Simulation summary

Compound; Case; Method; Remark; Maxwell-averaged electron ionisation rate coefficient ⟨σv⟩ at T_e = 2 eV [m³/s]; Maxwell-averaged electron ionisation rate coefficient ⟨σv⟩ at T_e = 3 eV [m³/s]; Maxwell-averaged electron ionisation rate coefficient ⟨σv⟩ at T_e = 5 eV [m³/s]; Maxwell-averaged electron ionisation rate coefficient ⟨σv⟩ at T_e = 10 eV [m³/s]
gaseous ScHEt2; name: diethylhydridoscandium; binary-encounter-Bethe (BEB) theory on G0W0 levels//ωB97X-D3(BJ); not checked against measurements; 8.6e-16; 5.5e-15; 3e-14; 1.4e-13
gaseous SbH2(SiH3); name: dihydrido(silyl)antimony; binary-encounter-Bethe (BEB) theory on G0W0 levels//ωB97X-D3(BJ); not checked against measurements; 4.8e-16; 3.6e-15; 2.1e-14; 9.4e-14
gaseous WF; name: tungsten monofluoride; binary-encounter-Bethe (BEB) theory on G0W0 levels//ωB97X-D3(BJ); not checked against measurements; 6.7e-16; 3.8e-15; 1.8e-14; 7e-14
gaseous PCl2(hmds); name: (bis(trimethylsilyl)amino)dichlorophosphine; binary-encounter-Bethe (BEB) theory on G0W0 levels//ωB97X-D3(BJ); not checked against measurements; 8.6e-16; 7.5e-15; 5.1e-14; 2.7e-13
gaseous NbFCl2; name: dichlorofluoroniobium; binary-encounter-Bethe (BEB) theory on G0W0 levels//ωB97X-D3(BJ); not checked against measurements; 3.7e-16; 2.9e-15; 1.8e-14; 9.2e-14
gaseous Cu(OH)(iPr-amd); name: (N,N'-diisopropylacetamidinato)(hydroxo)copper; binary-encounter-Bethe (BEB) theory on Hartree-Fock orbitals with an ωB97M-V threshold; not checked against measurements; 6.9e-16; 4.8e-15; 3.1e-14; 1.7e-13
gaseous InMeI2; name: diiodo(methyl)indium; binary-encounter-Bethe (BEB) theory on G0W0 levels//ωB97X-D3(BJ); not checked against measurements; 9.8e-16; 6.9e-15; 3.8e-14; 1.6e-13
gaseous ScS; name: scandium monosulfide; binary-encounter-Bethe (BEB) theory on G0W0 levels//ωB97X-D3(BJ); not checked against measurements; 1.5e-15; 7.6e-15; 3.1e-14; 1.1e-13